Computed values

With DFT-HSE06, we obtain for Ba₂IrTaO₆ (space group #225) a V/N of 13.2 Å³ per atom.

With r2SCAN+rVV10, we obtain for Na₂HgSiSe₄ (space group #82) a V/N of 27.3 Å³ per atom.

With DFT-PBEsol, we obtain for Na₂Mg₂Zr₈In₃N₄ (space group #156) a V/N of 18.9 Å³ per atom.

With DFT-r2SCAN, we obtain for CaZn3Al2 (space group P63/mmc) a V/N of 18.0 Å³ per atom.